Simulation summary

Compound & Space group & Case & Method & Remark & Result & experimental value \\
\hline
CuInSiSe$_4$ & I$\bar{4}$ & - & r2SCAN+rVV10 & - & crystallographic density D$_x$ 5.03 g/cc; formation energy ΔE$_{cp}$ relative to the most competing phases -2 meV atom⁻¹; cohesive energy of the solid 3.73 eV/atom & - \\
orthorhombic aluminum molybdate & - & - & r2SCAN+U & - & V/N 15.2 A^3/atom & - \\
PdZn$_2$ & Cmm2 & - & DFT (r2SCAN) & - & calculated energy band gap 0.00 eV & - \\
La$_3$BiO$_7$ & Cmcm & - & hybrid DFT (HSE06) & - & min[E$_{CB2}$(k) − E$_{CB1}$(k)] for k near the CBM (HSE06, up to 5 eV) 1.19 eV; heavier-carrier mean m* from HSE06 2.39 m_0; HSE06 mean carrier mass ratio ⟨m*⟩_heavier/⟨m*⟩_lighter 3.07 & - \\
La$_2$PtSi$_2$ & C2/m & - & DFT (r2SCAN) & - & V/N 23.3 A^3/atom & - \\
B1 titanium carbide & - & - & DFT (PBEsol) & - & room-temperature resistivity 12.5 μΩ-cm & resistivity 68 μΩ cm (cubic (A1)) \\
defect chalcopyrite HgAl$_2$Te$_4$ & - & - & ensemble Monte Carlo (on r2SCAN's valleys corrected by HSE06) & - & drop in electron drift velocity from its peak to its value at twice the peak field 13 %; maximum of the electron velocity–field curve 0.85 10⁷ cm/s; electric field to reach 90% of the maximum electron drift velocity 44 kV/cm; μ$_e$ along the field (Monte Carlo) 250 cm²/(V s); average electron energy at 100 kV/cm 0.278 eV; average electron velocity over the first 50 nm at 100 kV/cm 1.10 10⁷ cm/s & - \\
W$_3$B$_2$ & I4$_1$/amd & spin-orbit: if heavy & Eliashberg theory (on r2SCAN's linear response, with PBEsol's spin-orbit correction) & - & superconducting critical temperature T$_c$ (isotropic Migdal–Eliashberg, r2SCAN, with any spin–orbit coupling correction) 8.8 K; superconducting transition temperature from anisotropic Eliashberg theory in r2SCAN, including any correction for spin-orbit coupling 9.3 K; electron-phonon mass enhancement parameter λ 0.84; logarithmic average phonon frequency ω$_{log}$ 19.1 meV; Sommerfeld coefficient γ (r2SCAN, SOC-corrected where applicable) 10.85 mJ/(mol K²); clean-limit λ$_L$ (r2SCAN, SOC-corrected where applicable) 45 nm & - \\
Rb4CdBr6 & R-3c & - & hybrid DFT (HSE06) & - & calculated smallest direct band-gap energy E$_g$,dir 4.52 eV; calculated E$_g$ (with SOC) 4.38 eV & - \\
Cu$_2$B$_2$Se$_3$S & C2 & - & Boltzmann equation in r2SCAN & - & relative coherence contribution to the lattice thermal conductivity at room temperature (BTE, r2SCAN) 2.00 %; max/min LTC anisotropy at room temperature (DFT-r2SCAN + BTE) 1.12; κ$_{lat}$ along the lowest-conductivity axis (T = 300 K, BTE, r²SCAN) 6.75 W/(m K); average frequency-normalised phonon linewidth at room temperature (Boltzmann transport, r2SCAN) 1.70 %; average lattice thermal conductivity at room temperature (r2SCAN) 7.03 W/(m K) & - \\
Mn$_6$FeCo$_5$ & Immm & - & r2SCAN+DMFT at 600 K with a fixed double counting & - & DMFT-calculated visible light transmission (VLT) through a 10 nm metal layer 18 %; E$_g$ from paramagnetic DMFT optics 0.0 eV; DMFT optical spectral weight below 0.5 eV relative to band theory 41 %; DMFT absorption coefficient at 5000 nm 30.4 per μm; reflectivity at 5000 nm (DMFT) 85 %; α$_{sol}$ (flat surface, DMFT) 31.2 % & - \\
Ba$_3$InSe$_4$Cl & I4/mcm & - & hybrid DFT (HSE06) & - & magnetic moment 0.00 μ_B/atom & - \\
Na$_2$CuFeO$_4$ & P2/m & - & hybrid DFT (HSE06) & - & calculated energy band gap 1.78 eV & - \\
Cd4BeS5 & I-4 & - & r2SCAN with independent particles and G0W0's gap, at long wavelengths & - & zero-frequency birefringence at the independent-particle level 0.009; long-wavelength refractive index (IPA) 2.26 & - \\
Sr$_2$RuTaO$_6$ & P4/mmm & - & DFT (r2SCAN) & the magnetic order is undecided & maximum local magnetic moment 0.65 μB; μ$_{0M}$ 0.10 T; unsigned degree of spin polarisation at E$_F$ 86 %; ferromagnetic stabilization energy relative to the lowest competing magnetic order 0.0 meV per magnetic atom & - \\
ZrSnO$_4$ & P2/c & - & hybrid DFT (HSE06) & - & formation energy per atom -2.60 eV/atom & - \\
Ca4Ta6O19 & I23 & - & DFT (r2SCAN) & - & optical dielectric constant calculated with r2SCAN 4.11 & - \\
ScRh$_6$Ge$_4$ & P$\bar{6}$m2 & (11$\bar{2}$2) surface plane & DFT (r2SCAN) & - & workfunction 4.45 eV & - \\
Dy$_3$CuSiS$_7$ & P6$_3$ & - & BSE on r2SCAN & - & X-ray linear dichroism (XLD) at the sulfur K edge 0.03 Mb; E$_{CBM}$ − E$_{peak}$ for the first S K-edge XANES peak (BSE) -2.1 eV & - \\
In$_3$GaO$_6$ & R3 & - & r2SCAN+rVV10 & - & modulus of rigidity (G) 76 GPa; Young's modulus 200 GPa & - \\
tetragonal diiron boride & - & (310) surface plane & DFT (r2SCAN) & - & E$_{surf}$ 2.98 J m⁻² & - \\
NdNiO$_2$ & P4/mmm & - & DFT (r2SCAN) & - & crystallographic density D$_x$ 7.76 g/cc; formation energy ΔE$_{cp}$ relative to the most competing phases 167 meV atom⁻¹; electronic density of states at the Fermi level N(E$_F$) 0.16 per eV per atom & - \\
MgBeSi$_2$Sb$_4$ & I$\bar{4}$ & - & Boltzmann equation in r2SCAN & - & relative coherence contribution to the lattice thermal conductivity at room temperature (BTE, r2SCAN) 0.17 %; max/min LTC anisotropy at room temperature (DFT-r2SCAN + BTE) 1.09; κ$_{lat}$ along the lowest-conductivity axis (T = 300 K, BTE, r²SCAN) 21.07 W/(m K); average frequency-normalised phonon linewidth at room temperature (Boltzmann transport, r2SCAN) 0.42 %; BTE-calculated mean phonon thermal conductivity κ$_{ph}$ at room temperature using the r²SCAN functional 22.40 W/(m K) & - \\
Hf$_3$SnO$_8$ & P$\bar{1}$ & (110) surface plane & DFT (r2SCAN) & - & ionization potential 6.92 eV & - \\
Ba2In2O5 & Ima2 & (010) surface & DFT (r2SCAN) & - & ionization potential 5.41 eV & - \\
Ti2VO5 & C2/c & temperature: 300 & Boltzmann equation in PET-OMat, on a structure that the potential relaxed and DFT didn't & without scattering by spins & lattice thermal conductivity κ$_b$ at room temperature from BTE calculations with an ML potential 6.43 W/(m K); lattice thermal conductivity along the c axis at room temperature (BTE, MLIP) 7.25 W/(m K) & - \\
Li$_2$CdO$_2$ & P$\bar{3}$m1 & - & hybrid DFT (HSE06) & - & calculated energy band gap 3.64 eV & - \\
CaNiIn$_2$ & Cmcm & (010) surface plane, NM calculation & DFT (r2SCAN) & - & E$_{surf}$ 0.77 J m⁻² & - \\
Ti2Si3 & Fmmm & - & DFT (r2SCAN) & - & hyperbolic bandwidth 0.00 eV; C* 3; CIELAB lightness 75; redness (a*) 1; b* 3; lowest of the three principal plasma energies 2.24 eV & - \\
Ti$_2$TaC & C2/m & (11$\bar{2}$) surface plane & DFT (r2SCAN) & - & E$_{surf}$ 2.06 J m⁻² & - \\
ZrVF$_6$ & Fm$\bar{3}$m & - & DFT (r2SCAN) & - & calculated energy band gap 1.77 eV & - \\
YZr$_4$O$_9$ & P1 & - & r2SCAN with the gap of HSE06, with independent particles & - & imaginary part of the film's refractive index at 248 nm 0.03; refractive index n of the film at 248 nm 2.40 & - \\